Computed values

[DFT-r2SCAN] interstitial N at the coincidence interface of Al3Sc(111) with N-terminated TiN(111), one solute atom per 0.87 nm², matched at 1:4 surface cells, rotated by 0°, TiN strained by -3.4% and -3.4% (remark: not checked against measurements; an idealized interface, with no sites tried inside the TiN; the conductor would break within itself first): ΔE_FS of an interstitial solute, bulk Al₃Sc site to Al₃Sc fracture surface (negative if bound) = -0.70 eV